First-principles data

Compound	Symmetry	System	Method	Remark	Substitutional energy [eV]
intermetallic ScPt2Ga7	Fmmm	Sn on the Ga site (Sn_Ga) (12-fold site), 1 of 21 replaced	PET-OMat-S (machine-learned potential)	-	0.35
corundum-type In2S3	-	Br on the S site (Br_S), 1 of 18 replaced	MACE-MPA-0 (machine-learned potential)	-	-0.53
scandium zirconium tin nitride Sc3ZrSn2N2	P3m1	Mo on the Zr site (Mo_Zr), 1 of 4 replaced	LDA	doubtful: it includes the strain energy of another functional's geometry	2.41
Ga3AlSeTe5	Cm	As substituting for Te (site 2 of 5), 1 in 15	PET-OMat-S (machine-learned potential)	-	0.54
YB2C	Pbam	N on the B site (N_B) (next to 1 B and 2 C), 1 of 16 replaced	PET-OMAD-S (machine-learned potential)	-	1.13
ordered Rb0.5K0.5AuS	Amm2	As on the S site (As_S) (6-fold site), 1 of 8 replaced	MACE-MPA-0+D3(BJ) (machine-learned potential)	-	1.57
intermetallic Ti3RhZn2	P4mm	Cd on the Zn site (Cd_Zn) (next to 1 Rh, 9 Ti and 4 Zn), 1 of 8 replaced	PET-OMat-S (machine-learned potential)	-	0.60
cesium rubidium gold phosphide CsRbAuP	P21/m	Ba on the Rb site (Ba_Rb), 1 of 8 replaced	HSE06	doubtful	0.14
strontium copper oxide Sr2Cu3O5	Cmmm	Ag on the Cu site (Ag_Cu) (site 1 of 2), 1 of 12 replaced	r²SCAN	-	1.06
CsC2N2I3	Pmmn	Si on the N site (Si_N), 1 of 8 replaced	r²SCAN	-	3.97
barium copper vanadium sulfide Ba2Cu3VS6	C2/c	Sb on the S site (Sb_S) (4-fold site), 1 of 12 replaced	PBEsol	-	2.25
hcp Ni	P63/mmc	substitutional Si impurity (Si_Ni), 1 of 36 replaced	PBEsol	-	-1.91
TiCu2Ga	Fm-3m	Pt substituting for Cu, 1 in 16	PBEsol	-	-1.23
WC-type TaN	-	Y on the Ta site (Y_Ta), 1 of 18 replaced	PBEsol	-	1.61
rhombohedral double perovskite Ba2BiTaO6	-	Pb on the Bi site (Pb_Bi), 1 of 4 replaced	MACE-MPA-0 (machine-learned potential)	-	0.43
LaPd5P	P4/mmm	Ca substituting for La, 1 in 4	r²SCAN	-	0.22
Sr2ZnGa3Al4	P-4m2	Cd substituting for Ga (4-fold site), 1 in 12	PET-OMAD-S (machine-learned potential)	-	0.33
intermetallic Pd2Ag7	P-62m	Li on the Ag site (Li_Ag) (13-fold site), 1 of 21 replaced	r²SCAN	-	-0.53
hafnium zirconium niobium nitride HfZr2NbN4	P2/m	Cl on the N site (Cl_N) (next to 2 Hf, 1 Nb and 3 Zr), 1 of 16 replaced	HSE06	-	4.40
ordered Sn0.25Ge0.75S0.5Te0.5	Pm	Al on the Ge site (Al_Ge) (next to 1 S), 1 of 12 replaced	MS-PBEl	doubtful: it includes the strain energy of another functional's geometry	-0.35
beryllium mercury sulfide BeHgS2	R3m	Ga on the Hg site (Ga_Hg), 1 of 13 replaced	r²SCAN	doubtful	-0.69
Ca4Au3Sb	I4/mmm	Pt substituting for Au (14-fold site), 1 in 12	r2SCAN+rVV10	doubtful: it includes the strain energy of another functional's geometry	0.14
In3Ga2Al3As8	Cm	Ge substituting for Al (site 1 of 3), 1 in 9	r2SCAN+D3(BJ)	doubtful	1.91
Hf4AlP	I422	Ti substituting for Hf, 1 in 16	PBEsol	-	0.23